First-principles data

Calculations on hydrogen interstitial (H_i) in low-density amorphous InGaZnO4, density 5.24 g/cc (168-atom sample no. 4) with HISS + transition-state theory with r2SCAN prefactors (remark: a learned potential made the glass; the activation energy is too high, to judge by measurements; the highest saddle's energy is only estimated) yield a log10 defect diffusivity (cm²/s), 100 °C, E_F at conduction band minimum, trapping at q = -1 of -20.7, a log10 defect diffusivity (cm²/s), 200 °C, E_F at conduction band minimum, trapping at q = -1 of -17.0, a log10 defect diffusivity (cm²/s), 300 °C, E_F at conduction band minimum, trapping at q = -1 of -14.5 and a log10 defect diffusivity (cm²/s), 400 °C, E_F at conduction band minimum, trapping at q = -1 of -12.8.